DFT results

| compound | symmetry | case | method | remark | result |
|---|---|---|---|---|---|
| CoPdTeO6 | P-31c | - | HSE06 | - | theoretical band gap 2.93 eV |
| zirconium manganese germanide (Zr₂Mn₃Ge) | C2/m, #12 | - | r2SCAN | - | Zr 4d partial density of states at the Fermi level per eV per Zr atom 0.77; Mn 3d partial density of states at the Fermi level per eV per Mn atom 0.70; Ge 4s partial density of states at the Fermi level per eV per Ge atom 0.013; Ge 4p partial density of states at the Fermi level per eV per Ge atom 0.16 |
| Sr2InGaN | P21/m | - | r²SCAN+rVV10 | - | distance between the nearest gallium and nitrogen atoms 1.88 Å; distance between the nearest strontium and nitrogen atoms 2.54 Å; distance between the nearest indium and gallium atoms 2.66 Å |
| intermetallic TiFe₂Co₅ | I4/mmm, #139 | - | r2SCAN | - | Ti 3d PDOS per atom integrated over occupied states 3.0; barycentre of the filled part of the Ti 3d band referenced to the Fermi energy -2.68 eV; Fe 3d PDOS per atom integrated over occupied states 6.6; barycentre of the filled part of the Fe 3d band referenced to the Fermi energy -3.42 eV; Co 3d PDOS per atom integrated over occupied states 7.8; barycentre of the filled part of the Co 3d band referenced to the Fermi energy -2.82 eV |
| cesium cerium iodide (Cs₂CeI₆) | Fm-3m, #225 | - | r²SCAN+rVV10 | - | Bader partial charge averaged over Cs sites 0.85 e; Bader partial charge averaged over Ce sites 1.84 e; Bader partial charge averaged over I sites -0.59 e |
| intermetallic Cu₅Zn₇In | Imm2, #44 | - | r2SCAN | - | Cu 3d PDOS per atom integrated over occupied states 9.8; barycentre of the filled part of the Cu 3d band referenced to the Fermi energy -3.57 eV; Zn 3d PDOS per atom integrated over occupied states 10; barycentre of the filled part of the Zn 3d band referenced to the Fermi energy -7.92 eV; In 5s PDOS per atom integrated over occupied states 1.5; barycentre of the filled part of the In 5s band referenced to the Fermi energy -5.83 eV |
| U2Fe3Si5 | Ibam | - | r2SCAN | - | U 6d partial density of states at the Fermi level per eV per U atom 0.24; U 5f partial density of states at the Fermi level per eV per U atom 1.46; Fe 3d partial density of states at the Fermi level per eV per Fe atom 0.56; Si 3p partial density of states at the Fermi level per eV per Si atom 0.10 |
| Cr(BF₄)₂ | C2/c, #15 | - | r²SCAN+U | - | bulk modulus B 20 GPa |
| Y₄Sb₂PSe | P2/m, #10 | 121Sb Mössbauer spectrum | r²SCAN+rVV10 | - | average Mössbauer isomer shift (IS) referenced to InSb 1.57 mm/s |
| intermetallic Mg₂In | P-62m, #189 | - | r2SCAN | - | average volume per atom 22.6 A^3/atom |
| YMoN3 | Cmcm | - | r²SCAN + spin-orbit coupling | - | r2SCAN band gap with spin-orbit coupling 0.93 eV |
| K₆InTe₄Cl | P6₃mc, #186 | - | HSE06 | - | theoretical smallest valence-to-conduction band separation at the same k-point 2.90 eV; theoretical electronic band gap Eg with SOC included 2.70 eV; theoretical direct band gap with SOC 2.70 eV |
| Na2V3Br8 | R-3m | - | r²SCAN+U+rVV10 | - | main component Vzz of the EFG tensor at Na -0.54 ×10²¹ V/m²; asymmetry parameter of the electric field gradient at Na 0.06; magnitude of CQ(Na) 1.35 MHz; maximum sodium nuclear quadrupole resonance (NQR) frequency 0.674 MHz; main component Vzz of the EFG tensor at V 0.72 ×10²¹ V/m²; asymmetry parameter of the electric field gradient at V 0.10 |
| intermetallic Ba₄Mg | I4/mmm, #139 | - | r2SCAN | - | abs. cross section per particle volume (small sphere in water, 400–700 nm) 41 μm²/μm³; abs. cross section per particle volume (small sphere in water, 700–1350 nm) 9.3 μm²/μm³ |
| MnFeCoGa | Pmmm | - | r2SCAN | - | real part of the dielectric function at 633 nm -2.8; imaginary permittivity ε″ at 633 nm 22 |
| intermetallic NaCaTlPb | F-43m, #216 | - | r2SCAN | - | lightness in the CIE L*a*b* color space 94; CIELAB a* -2; CIE b* 9; CIELAB chroma C* 9 |
| intermetallic Zr₂NiAl | P2₁/m, #11 | - | r2SCAN | - | absorptive part of the interband relative permittivity at 3 eV 17; absorptive part of the interband relative permittivity at 5 eV 9.7 |
| intermetallic YMg₅Pt₂ | Immm, #71 | - | r2SCAN | - | maximum ρλ over the transport axes 17.0 ×10⁻¹⁶ Ω m² |
| praseodymium promethium nitride (PrPm₂N₃) | P-3m1, #164 | - | r2SCAN | - | VB1–VB2 splitting 0.00 eV |
| KPSeS₂ | Immm, #71 | - | r²SCAN+rVV10 | - | electron effective mass along c 0.51 m_0; electron effective mass along [100] 0.59 m_0; b-axis electron effective mass 1.5 m_0 |
| C₄H₂₀N₁₈O₂ | P-1, #2 | - | r²SCAN+rVV10 shifted to the HSE06 gap | - | threshold energy for direct absorption of 1 per micrometer 5.66 eV; theoretical offset of the absorption onset above the band gap 0.14 eV; threshold energy for direct absorption of 10 per micrometer 5.78 eV; direct absorption coefficient at 589 nm 0.00 per μm; ideal PCE at 0.5 μm absorber thickness (direct transitions only) 0.0 % |
| CrTi4Te8 | C2/m | - | r²SCAN+rVV10 | - | density of states at the Fermi energy including spin-orbit interaction 0.47 per eV per atom |
| claudetite II (As2O3) | P21/c | - | r²SCAN+rVV10 | - | second-order elastic constant C46 -2.9 GPa |
| intermetallic Ni₆CuAl | P4/mmm, #123 | - | r2SCAN | - | volume dependence of the magnetic moment, ∂ln m/∂ln V 1.06; bulk modulus 203 GPa |
| cesium cadmium manganese chloride (Cs₂CdMnCl₆) | Fm-3m, #225 | - | r²SCAN+U+rVV10 | - | formation energy relative to the convex hull 2 meV atom⁻¹; volumetric mass density 3.92 g cm⁻³ |
| La₂Pt₄Ge₃Bi | P-4m2, #115 | - | r2SCAN | - | Bi 6p partial density of states at the Fermi level per eV per Bi atom 0.28 |
| Sc₆O₅N | C2/m, #12 | - | r2SCAN | - | G-modulus 125 GPa; Young's modulus E 309 GPa; Poisson ratio (ν) 0.23; volumetric mass density 4.55 g cm⁻³; bulk modulus 191 GPa; universal anisotropic index 0.21 |
| intermetallic Ca₄MgAu | F-43m, #216 | - | r2SCAN | metallic, and in good metals electrons carry most of the heat | B/G 2.62; longitudinal sound velocity 3.70 km/s; transverse acoustic velocity 1.86 km/s; Debye sound velocity vD 2.08 km/s; TD 194 K; minimum lattice thermal conductivity 0.40 W/(m K) |
| Sr4GaBi4 | P42/nmc | - | r²SCAN+rVV10 | - | formation energy per atom -0.90 eV atom⁻¹ |
| cesium sodium gadolinium chloride | Fm-3m, #225 | - | r²SCAN+rVV10 | - | avg. Bader vol. (Cs) 39.0 Å3; avg. Bader vol. (Na) 8.5 Å3; avg. Bader vol. (Gd) 15.7 Å3; avg. Bader vol. (Cl) 33.9 Å3 |
| B₆Sb | R-3m, #166 | - | r2SCAN | - | average volume per atom 10.3 A^3/atom |
| sodium manganese hafnium selenide (Na₂MnHf₂Se₆) | C2/m, #12 | - | r²SCAN+rVV10 shifted to the HSE06 gap | - | RI (λ = 589 nm, ⊥ ab plane) 2.61; refractive index na at 589 nm 3.21; refractive index along the b axis at 589 nm 3.33 |